Simulation summary

formula  system  theory  remark  quadrupolar coupling C_Q(²H) [MHz]  asymmetry parameter of the nuclear quadrupole interaction
amorphous-phase InGaZnO₄  H atom (neighbours Ga at 1.59 Å (which has 3 O), Ga at 1.82 Å (4 O); nearest O at 2.44 and 2.50 Å; H at 2.21 Å) at an O vacancy holding two H (charge 0; as two H on metals; the missing O was bonded to 1 In and 2 Ga; nearest metals Ga at 2.0 Å, Ga at 2.0 Å, In at 2.4 Å, Zn at 2.9 Å and Zn at 3.0 Å)  LAK on r2SCAN geometries  such values missed their lab check, which had only other elements; a learned potential made the glass  0.094  0.13